DFT (r2SCAN) gives the (001) surface of Cu21Ag19 (P1) an adsorption energy of whole H2O in r2SCAN of -0.30 eV.

DFT (r2SCAN) gives a (112)-oriented Ta5GeSi2 surface (I4/mcm) an adsorption energy of whole H2O in r2SCAN of -1.14 eV.

DFT (r2SCAN) predicts that a (0001)-oriented Nb2C surface (P-3m1) has an adsorption energy of whole H2O in r2SCAN of -0.74 eV.

DFT (r2SCAN) predicts that a (010)-oriented HfNbNi6 surface (Pmm2) has an adsorption energy of whole H2O in r2SCAN of -1.03 eV.

DFT (r2SCAN) gives a (100)-oriented Ru4ZnP2 surface (Pnma) an adsorption energy of whole H2O in r2SCAN of -0.40 eV.

DFT (r2SCAN) predicts that a (110)-oriented gamma-brass Ag5Zn8 surface has an adsorption energy of whole H2O in r2SCAN of -0.28 eV.

DFT (r2SCAN) predicts that a (001)-oriented BaRuB surface (P4/nmm) has an adsorption energy of whole H2O in r2SCAN of -0.66 eV.

DFT (r2SCAN) gives a (001)-oriented Ta3MnRu4 surface (Pmmm) an adsorption energy of whole H2O in r2SCAN of -1.13 eV.

DFT (r2SCAN) predicts that a (001)-oriented Pd5PbSi surface (P4/mmm) has an adsorption energy of whole H2O in r2SCAN of -0.41 eV.

DFT (r2SCAN) gives a (10-14)-oriented ZrTaC2 surface (R-3m) an adsorption energy of whole H2O in r2SCAN of -0.73 eV.

DFT (r2SCAN) gives a (111)-oriented Cu7Au surface (Fm-3m) an adsorption energy of whole H2O in r2SCAN of -0.31 eV.

DFT (r2SCAN) predicts that a (100)-oriented Cu6TiVSe8 surface (F-43m) has an adsorption energy of whole H2O in r2SCAN of -0.95 eV.

DFT (r2SCAN) gives a (101)-oriented ScCoSn surface (Pnma) an adsorption energy of whole H2O in r2SCAN of -0.98 eV.

DFT (r2SCAN) predicts that a (111)-oriented ZrNi4Pd surface (F-43m) has an adsorption energy of whole H2O in r2SCAN of -0.71 eV.

DFT (r2SCAN) predicts that a (11-21)-oriented Gd3Au2In3 surface (P-62m) has an adsorption energy of whole H2O in r2SCAN of -0.91 eV.

DFT (r2SCAN) predicts that the (011) surface of Co6Ge2B (Amm2) has an adsorption energy of whole H2O in r2SCAN of -0.57 eV.

DFT (r2SCAN) predicts that a (010)-oriented CuGe2As3 surface (Cc) has an adsorption energy of whole H2O in r2SCAN of -0.66 eV.

DFT (r2SCAN) gives a (10-14)-oriented HfTaC2 surface (R-3m) an adsorption energy of whole H2O in r2SCAN of -0.77 eV.

DFT (r2SCAN) predicts that a (110)-oriented TiPd3In surface (P4/mmm) has an adsorption energy of whole H2O in r2SCAN of -1.09 eV.

DFT (r2SCAN) predicts that a (102)-oriented famatinite In0.25Ga0.75As surface has an adsorption energy of whole H2O in r2SCAN of -0.83 eV.

DFT (r2SCAN) predicts that the (0001) surface of Pd12Cu6Sb (R-3) has an adsorption energy of whole H2O in r2SCAN of -0.43 eV.

DFT (r2SCAN) gives a (001)-oriented ZrMnIr surface (Imma) an adsorption energy of whole H2O in r2SCAN of -1.14 eV.

DFT (r2SCAN) predicts that a (110)-oriented ordered Sn0.5Ge0.5 surface (F-43m) has an adsorption energy of whole H2O in r2SCAN of -0.70 eV.

DFT (r2SCAN) gives a (112)-oriented Pd4S surface (P-421c) an adsorption energy of whole H2O in r2SCAN of -0.50 eV.

DFT (r2SCAN) predicts that a (001)-oriented Ta6Nb3Te2S3 surface (P21/m) has an adsorption energy of whole H2O in r2SCAN of -0.72 eV.

DFT (r2SCAN) gives a (100)-oriented Ti3Ta2MoB4 surface (Amm2) an adsorption energy of whole H2O in r2SCAN of -1.04 eV.

DFT (r2SCAN) gives the (01-12) surface of Sc3Hf5N8 (R-3m) an adsorption energy of whole H2O in r2SCAN of -0.72 eV.

DFT (r2SCAN) gives a (001)-oriented Nb3Be3Ga2 surface (Cmcm) an adsorption energy of whole H2O in r2SCAN of -0.99 eV.

DFT (r2SCAN) predicts that a (31-1)-oriented Hf2Ta2C3 surface (C2/m) has an adsorption energy of whole H2O in r2SCAN of -0.80 eV.

DFT (r2SCAN) gives a (110)-oriented Ni2TiSi surface (Fm-3m) an adsorption energy of whole H2O in r2SCAN of -1.06 eV.

DFT (r2SCAN) predicts that a (20-1)-oriented ordered Hf2.5Zr1.5N surface (C2/m) has an adsorption energy of whole H2O in r2SCAN of -1.13 eV.

DFT (r2SCAN) gives a (10-13)-oriented Ni2Si3 surface (P63/mmc) an adsorption energy of whole H2O in r2SCAN of -0.70 eV.